1. (101) SrCa(CO3)2 surface in Pmc21: r²SCAN+rVV10 specific surface energy 0.90 J m-2
2. BeIn2Te4 in I-4, (103) surface: r²SCAN+rVV10 specific surface energy 0.54 J m-2
3. (010) Mn2Co3Si surface in Cmmm: r2SCAN specific surface energy 2.05 J m-2
4. (105) Fe4Ni5 surface in I4/mmm: r2SCAN specific surface energy 2.51 J m-2